Computed values

| formula | symmetry | case | method | result | measured |
|---|---|---|---|---|---|
| CdZn3S3Se | R3m | - | SevenNet-0 (machine-learned potential) | minimum optical phonon frequency ω_min at the Γ point (imaginary modes negative) 71.26 cm^-1 | - |
| V2SiN2S2 | P-6m2 | biaxially strained by -2.4% in the (0001) plane | MACE-MPA-0 (machine-learned potential) | minimum optical phonon frequency ω_min at the Γ point (imaginary modes negative) -92.64 cm^-1 | - |
| B2 NiAl | Pm-3m | +1.5% biaxial strain in the (001) plane, other dimensions held | DFT-PBEsol | minimum optical phonon frequency ω_min at the Γ point (imaginary modes negative) 282.2 cm^-1 | - |
| BaSrW2O8 | I-4 | - | DFT (LDA) | minimum optical phonon frequency ω_min at the Γ point (imaginary modes negative) 57.68 cm^-1 | - |
| Ge2In2STe4 | Cm | - | PET-OMAD-S (machine-learned potential) | minimum optical phonon frequency ω_min at the Γ point (imaginary modes negative) -131.1 cm^-1 | - |
| CdHg2Se3 | P3m1 | - | SevenNet-0+D3(BJ) (machine-learned potential) | minimum optical phonon frequency ω_min at the Γ point (imaginary modes negative) 17.30 cm^-1 | - |
| GaAl2PAs2 | I-4m2 | biaxially strained by +3% in the (001) plane | DFT-PBE | minimum optical phonon frequency ω_min at the Γ point (imaginary modes negative) 84.69 cm^-1 | - |
| WMoN2 | P3m1 | - | PET-OMat-S (machine-learned potential) | minimum optical phonon frequency ω_min at the Γ point (imaginary modes negative) 85.38 cm^-1 | - |
| ZnAl2O4 spinel | Fd-3m | - | DFT-PBE | minimum optical phonon frequency ω_min at the Γ point (imaginary modes negative) 183.9 cm^-1; relative permittivity ε_r (electronic contribution, averaged over directions) 3.455; static refractive index n(0) averaged over directions 1.859; optical birefringence (extraordinary minus ordinary) 0.000 | refractive index 1.805 (gahnite (spinel), at 589 nm, natural mineral) |
| PtMnSi | F-43m | - | DFT-r2SCAN | minimum optical phonon frequency ω_min at the Γ point (imaginary modes negative) 233.6 cm^-1 | - |
| GaS | - | freestanding sheet, uniaxial strain ε_yy = -0.5%, y in-plane and ⊥ shortest lattice vector | RPBE | minimum optical phonon frequency ω_min at the Γ point (imaginary modes negative) 62.77 cm^-1 | - |
| WNi | P4/mmm | biaxially strained by -1.2% in the (001) plane | PET-OMat-S (machine-learned potential) | minimum optical phonon frequency ω_min at the Γ point (imaginary modes negative) 164.5 cm^-1 | - |
| 1T-SnSe2 | P-3m1 | - | rev-vdW-DF2 | minimum optical phonon frequency ω_min at the Γ point (imaginary modes negative) 119.7 cm^-1 | - |
| K5LiSe3 | P-62m | - | DFT-PBE | minimum optical phonon frequency ω_min at the Γ point (imaginary modes negative) 28.76 cm^-1 | - |
| Ti4NbN5 | R-3m | - | SevenNet-0 (machine-learned potential) | minimum optical phonon frequency ω_min at the Γ point (imaginary modes negative) 98.83 cm^-1 | - |
| SrAl2HfO6 | I-42m | - | DFT-r2SCAN | minimum optical phonon frequency ω_min at the Γ point (imaginary modes negative) -236.5 cm^-1 | - |
| Rb2CaH4 | I4/mmm | -3% biaxial strain in the (110) plane, other dimensions held | DFT-r2SCAN | minimum optical phonon frequency ω_min at the Γ point (imaginary modes negative) 60.44 cm^-1 | - |
| chalcopyrite AgGaS2 | I-42d | (001) biaxial strain, ε_∥ = +3%, ε_⊥ = 0 | DFT-PBE | minimum optical phonon frequency ω_min at the Γ point (imaginary modes negative) 38.21 cm^-1 | - |
| Ca3ZnO4 | Pm-3m | - | rigid-ion Morse (force field) | minimum optical phonon frequency ω_min at the Γ point (imaginary modes negative) -187.4 cm^-1 | - |
| CrNiSe2 | P-3m1 | - | MACE-MPA-0 (machine-learned potential) | minimum optical phonon frequency ω_min at the Γ point (imaginary modes negative) 28.97 cm^-1 | - |
| rock-salt CsF | Fm-3m | (001) biaxial strain, ε_∥ = +4.5%, ε_⊥ = 0 | DFT-PBEsol | minimum optical phonon frequency ω_min at the Γ point (imaginary modes negative) 62.98 cm^-1; relative permittivity ε_r (electronic contribution, averaged over directions) 2.302; static refractive index n(0) averaged over directions 1.517; optical birefringence (extraordinary minus ordinary) 0.013 | unstrained CsF (Fm-3m): electronic permittivity 2.16, refractive index 1.48 (at 390 nm) |
| ordered In0.5Ga0.5P | P3m1 | biaxially strained by -2.4% in the (0001) plane | DFT-r2SCAN | minimum optical phonon frequency ω_min at the Γ point (imaginary modes negative) 63.17 cm^-1 | - |
| CuS | P42/mmc | - | DFT-PBEsol | minimum optical phonon frequency ω_min at the Γ point (imaginary modes negative) 124.5 cm^-1 | - |
| rhombohedral Sb2Se3 | - | - | PBE+D3(BJ) | minimum optical phonon frequency ω_min at the Γ point (imaginary modes negative) 54.61 cm^-1 | - |